Computed values

crystal  system  method  remark  result
parallel bilayer of WSe2 with its upper layer shifted 5/12 of the cell's long diagonal from AbA AbA stacking  at +4% biaxial strain, sites lettered from the bottom, anions in capitals, AbA BcB is at 1/3  r2SCAN+rVV10  not checked against measurements  energy relative to AbA BcB stacking 9.72 meV per unit cell; interlayer spacing between the facing atomic planes 3.284 Å; electrostatic potential step (vacuum above minus below) -39.1 mV
aminated monoclinic HfO2(001), with 3.8 bridging NH2 and 3.8 bridging OH per nm²  etch step *Hf + *OH + HCl(g) → *Hf-Cl + H2O(g) (HCl turning OH into H2O), 1.06 nm² cell  transition-state theory on r2SCAN+rVV10  not checked against measurements; the products lie above the transition state; the surface is metastable, as it has a lower form  log10 of the rate of crossing the barrier in s⁻¹ (from the gas at 1 Torr, per free site, 250 °C) 4.8; log10 of the rate of crossing the barrier in s⁻¹ (from the gas at 1 Torr, per free site, 600 °C) 4.0; log10 of the rate constant of crossing the barrier in s⁻¹ (from the adsorbed state, 25 °C) 11.5; log10 of the rate constant of crossing the barrier in s⁻¹ (from the adsorbed state, 250 °C) 11.7; log10 of the rate constant of crossing the barrier in s⁻¹ (from the adsorbed state, 600 °C) 11.7
gaseous SO2F2  name: sulfuryl fluoride  PBE0-D3(BJ)//ωB97X-D3(BJ)  this method's mean absolute error is over its lab check's limit  adiabatic electron affinity 1.31 eV
H adatom on the Rh(111) surface with an initial CO areal density of 4.0 nm⁻²  surface cell area 1.01 nm²  optB88-vdW//rev-vdW-DF2  the same calculation in rev-vdW-DF2 missed its lab check on clean surfaces  formation energy (against H2(g)) -0.43 eV; change in adsorption energy from the clean surface (positive if weaker) 0.03 eV
am-In2O3  In atom (bonded to 5 O at 2.06 to 2.20 Å), undefected host, quenched structure no. 3  LAK on r2SCAN geometries  such values missed their lab check, which had only other elements; a learned potential made the glass; the sign means little, as η is near 1  quadrupole coupling C_Q of ¹¹⁵In 146 MHz
the reaction BHN(C(CH3)(NCH(CH3)2))(CH(CH3)2)* → iPr-amd* + BH* on Co(0001)  iPr-amd: N,N'-diisopropylacetamidinate  harmonic transition-state theory on r2SCAN+rVV10//rev-vdW-DF2  the same calculation in rev-vdW-DF2 missed its lab check on barriers; its magnetic state may differ from rev-vdW-DF2's  log10 of the forward rate constant in s⁻¹ (200 °C) 0.8; log10 of the forward rate constant in s⁻¹ (300 °C) 2.9; log10 of the forward rate constant in s⁻¹ (400 °C) 4.4
an isolated pair of neutral He and Mo atoms  lowest electronic state found  scalar-relativistic r2SCAN  -  highest occupied orbital energy (1.3 Å apart) -2.83 eV; highest occupied orbital energy (1.4 Å apart) -3.04 eV; highest occupied orbital energy (1.5 Å apart) -3.18 eV; highest occupied orbital energy (1.6 Å apart) -3.33 eV; highest occupied orbital energy (1.8 Å apart) -3.65 eV; highest occupied orbital energy (2 Å apart) -3.95 eV
HfF4(100)  ligand transfer F* + Ga(NMe2)3 → NMe2* + GaF(NMe2)2, which hands NMe2 to a top Hf atom (originally bonded to 6 F), 1.52 nm² cell  HSE06-D3(BJ)//r2SCAN+rVV10  r2SCAN+rVV10 missed its lab check on barriers; a higher saddle may lie on the way; a lower path may exist  activation barrier (from the adsorbed state) 0.85 eV; transition-state energy (relative to the separated reactants) -1.60 eV; reverse barrier (from the adsorbed products) 0.30 eV; overall barrier (largest rise from any state to a later one, desorption included) 2.39 eV